First-principles data

Compound & Space group & Functional & Static relative permittivity & lab value \\
\hline
LiBe$_{3}$AlS$_{5}$ & Pna2$_{1}$, orthorhombic & r2SCAN & 7.2 & - \\
SrSiF6 & R-3m & r2SCAN & 8.5 & - \\
K$_{3}$NaCr$_{2}$O$_{8}$ & P-3m1, trigonal & r2SCAN & 8.6 & - \\
paratellurite (tellurium dioxide) & - & r2SCAN+rVV10 & 21.9 & static permittivity = 23.4 (single crystal, 298 K) \\